bare Pt(111), one impact of a neutral 14.3 eV Xe atom, incident at 45° from the normal, on a line that passes 1.59 Å from Pt at the top and 1.69 Å from Pt at the top, slab at 0 K, depths below the host's highest atom, negative above it | r2SCAN molecular dynamics (remark: one trajectory, not a mean) | projectile d_NN (t = 83.9 fs): 2.09 Å | projectile d_NN (t = 91.2 fs): 2.15 Å | projectile d_NN (t = 130.7 fs): 2.39 Å | projectile d_NN (t = 168.8 fs): 2.99 Å | projectile d_NN (t = 224.5 fs): 4.02 Å | projectile d_NN (t = 261.6 fs): 4.61 Å
uncovered (-111) face of HfO2 in the monoclinic phase, one impact of a neutral 25 eV He atom, incident along the normal, aimed at a point 0.1 Å from the highest Hf atom, on a line that passes 1.69 Å from O at the top and 0.10 Å from Hf 0.9 Å below the top, slab at 0 K, depths below the host's highest atom, negative above it | r2SCAN molecular dynamics (remark: one trajectory, not a mean) | projectile d_NN (t = 13.4 fs): 2.19 Å | projectile d_NN (t = 15.4 fs): 2.65 Å | projectile d_NN (t = 17.3 fs): 3.18 Å
Si(100)-(2×1), with one Cl on each dimer atom, one impact of a neutral 25 eV Ar atom, incident along the normal, aimed at a point 0.1 Å from the highest Si atom, on a line that passes 0.75 Å from Cl 1.9 Å above the top and 0.10 Å from Si at the top, slab at 0 K, depths below the host's highest atom, negative above it | r2SCAN molecular dynamics (remark: one trajectory, not a mean) | projectile d_NN (t = 41.7 fs): 2.45 Å | projectile d_NN (t = 59.5 fs): 2.30 Å | projectile d_NN (t = 137.3 fs): 2.88 Å | projectile d_NN (t = 179.3 fs): 3.01 Å | projectile d_NN (t = 221.3 fs): 3.19 Å | projectile d_NN (t = 305.3 fs): 3.96 Å
bare Cu(111), one impact of a neutral 15 eV Ar atom, incident along the normal, aimed at a point 0.1 Å from the middle of the widest gap between the top atoms, on a line that passes 1.36 Å from Cu at the top and 1.47 Å from Cu at the top, slab at 0 K, depths below the host's highest atom, negative above it | r2SCAN molecular dynamics (remark: one trajectory, not a mean) | projectile d_NN (t = 1.3 fs): 3.98 Å | projectile d_NN (t = 8.9 fs): 3.38 Å | projectile d_NN (t = 16.6 fs): 2.80 Å | projectile d_NN (t = 24.5 fs): 2.26 Å | projectile d_NN (t = 33.3 fs): 1.83 Å | projectile d_NN (t = 37.8 fs): 1.74 Å
(0001)-oriented graphite, one impact of a neutral 14 eV Ar atom, incident axis tilted 45° from the surface normal, two top-layer C atoms 1.42 and 0.43 Å off axis, slab T = 0 K, depth from the top host atom (+ below, − above) | r2SCAN molecular dynamics (remark: one trajectory, not a mean) | projectile d_NN (t = 1.3 fs): 3.47 Å | projectile d_NN (t = 9.2 fs): 2.93 Å | projectile d_NN (t = 17.2 fs): 2.41 Å | projectile d_NN (t = 25.7 fs): 2.09 Å | projectile d_NN (t = 31.5 fs): 2.10 Å | projectile d_NN (t = 35.7 fs): 2.04 Å
clean W(100) surface, one impact of a neutral 15 eV He atom, normal incidence, impact parameters 1.08 Å to top-layer W and 1.44 Å to W at depth 1.5 Å, slab at 0 K, depth measured from the topmost host atom, positive inward | r2SCAN molecular dynamics (remark: one trajectory, not a mean) | projectile d_NN (t = 16.4 fs): 1.51 Å | projectile d_NN (t = 19.9 fs): 1.36 Å | projectile d_NN (t = 28.6 fs): 1.20 Å | projectile d_NN (t = 32.7 fs): 1.58 Å | projectile d_NN (t = 41.2 fs): 2.62 Å | projectile d_NN (t = 46.5 fs): 3.75 Å
MoS2 in the monolayer limit, one impact of a neutral 75 eV Ar atom, incidence: normal, aim offset: 0.1 Å from center of widest top-layer gap, impact parameters: 1.73 Å (S, top) and 1.87 Å (S, top), slab: 0 K, depth origin: highest host atom (negative = above) | r2SCAN molecular dynamics (remark: one trajectory, not a mean) | projectile d_NN (t = 0.7 fs): 3.70 Å | projectile d_NN (t = 4.1 fs): 3.14 Å | projectile d_NN (t = 7.5 fs): 2.63 Å | projectile d_NN (t = 11 fs): 2.19 Å | projectile d_NN (t = 14.6 fs): 1.90 Å | projectile d_NN (t = 18.5 fs): 1.85 Å